Formula, Symmetry, Case, Theory, Remark, Result
half-Heusler ScNiSb, "F-43m, no. 216", -, DFT (r2SCAN), without LO-TO splitting, top optical phonon 244 cm⁻¹
ZnO2, Pa-3, -, DFT (r2SCAN), -, mean longitudinal polar phonon 53 meV
NiPSe3, "C2/m, no. 12", 300 K, r²SCAN+rVV10, -, frequency below which heat is carried in 100 nm grains (50%) 59 cm-1; frequency below which heat is carried in 100 nm grains (90%) 107 cm-1
NdFeO3, Pnma, at 300 K, r²SCAN+U, -, cubic forces at classical thermal displacements percent of harmonic 14; four phonon percent of heat carrying phonons scattering 6; tunnelling percent of conductivity 8
Ag2ZnSnTe2S2, "Fmm2, no. 42", -, r²SCAN+rVV10, -, mean phonon frequency 139 cm-1; Debye temperature of the mean phonon frequency 266 K; widest phonon gap 37 cm-1; zero point energy 25.8 meV/atom; isochoric specific heat at 298 K 0.264 J/(g K)
copper cobalt oxide Cu2CoO3, "Pmmn, no. 59", 600 K, r²SCAN+U, -, frequency below which heat is carried in 100 nm grains (50%) 103 cm-1; frequency below which heat is carried in 100 nm grains (90%) 276 cm-1
V2O5, Cmcm, holes, HSE06 + SOC, -, Seebeck coefficient at 600 K (doping 1e+18 per cm³) 845 μV/K; Seebeck coefficient at 600 K (doping 1e+19 per cm³) 646 μV/K; Seebeck coefficient at 600 K (doping 1e+20 per cm³) 448 μV/K; Seebeck coefficient at 600 K (doping 1e+21 per cm³) 248 μV/K
yttrium manganese silicide YMnSi, "P4/nmm, no. 129", -, DFT (r2SCAN), -, rms displacement along one axis at 0 K (Y) 0.038 Å; rms displacement along one axis at 0 K (Mn) 0.043 Å; rms displacement along one axis at 0 K (Si) 0.050 Å
Cs2Na2IrO4, C2/m, -, DFT (r2SCAN), -, volume 18.3 Å³ per atom
palladium titanium oxide PdTiO4, "Cmmm, no. 65", 300 K, DFT (r2SCAN), -, frequency below which heat is carried (50%) 119 cm-1; frequency below which heat is carried (90%) 272 cm-1
CaFeV(P2O7)2, "P1, no. 1", -, r²SCAN+U, -, energy above hull 18 meV/atom; density 3.12 g/cm³
ordered Hg0.5Cd0.5Te, "P3m1, no. 156", -, r²SCAN+rVV10, -, mean phonon frequency (Hg) 58 cm-1; mean phonon frequency (Cd) 94 cm-1; mean phonon frequency (Te) 108 cm-1